In the lab, AgBr (Fm-3m) shows an electronic permittivity of 4.6. We ran r2SCAN on AgBr (silver bromide) [P6₃/mmc, no. 194] and found that its ε∞ is 5.16, its frequency of the lowest-lying optical mode is 52 cm⁻¹, its highest Γ-point phonon frequency including LO–TO splitting is 130 cm⁻¹ and its ν(Ag) for oscillation in unison with its own images is 64 cm⁻¹. We ran r2SCAN on ZrPbBa₂O₆ [P4/mbm, no. 127] and found that its cell volume per atom is 15 Å^3/atom. When LiAgCl2 [Pmn21] is calculated with r2SCAN, the computed energy gap is 2.9 eV. When TlDyP2Se6 [P21] is calculated with r²SCAN+rVV10, the frequency of the lowest-lying optical mode is 34 cm⁻¹, the highest Γ-point phonon frequency including LO–TO splitting is 508 cm⁻¹ and the ν(Tl) for oscillation in unison with its own images is 47 cm⁻¹. When Pt₃Ca₂O₈ [R-3m, no. 166] is calculated with r2SCAN, the mass per unit volume is 7.67 g/cm3, the decomposition energy (negative if stable) is -19 meV/atom and the cohesive energy Ec is 4.92 eV atom⁻¹. We ran r2SCAN on Ag₂Pt₂Li [R-3m, no. 166] and found that its resistivity ρ at 300 K is 4 μΩ-cm. We ran r2SCAN on GaBa₂SbO₆ [Fm-3m, no. 225] and found that its mass per unit volume is 7.13 g/cm3, its decomposition energy (negative if stable) is -7 meV/atom and its cohesive energy Ec is 5.07 eV atom⁻¹. We ran linear response in PBEsol on Pt₂Ge [I4/mmm, no. 139] and found that its dimensionless e-ph coupling constant is 0.27. We ran r2SCAN on GaAu₂SrSi [P4/nmm, no. 129] and found that its enthalpy of formation is -0.5 eV atom⁻¹. We ran a calculation of effective masses (r²SCAN on HSE06's structure, without spin-orbit coupling) on NbBaO₂N [Ima2, no. 46] and found that its average hole effective mass is 0.36 m0, its DOS effective mass of electrons mde is 0.52 m0, its effective electron mass mn* in the direction of lowest mass is 0.12 m0, its effective electron mass mn* in the direction of largest mass is 5.65 m0, its energy of the next band above the CBM at the same k-point, relative to the CBM is 0.33 eV and its DOS effective mass md* for holes is 0.67 m0. When Be₃ThLa₂Si₃ [P6₃/mmc, no. 194] is calculated with PBEsol, Reuss's bound at 300 K, the bulk modulus in the Reuss approximation at room temperature calculated with the PBEsol functional is 90.9 GPa. When AlSn4Ta3O13 [P1] is calculated with r²SCAN with independent particles and G0W0's gap, where absorption reaches 1 per μm (remark: by direct transitions alone, 0.57 eV above the indirect gap), the threshold energy hν for an absorption coefficient of 1 per micron is 2.89 eV.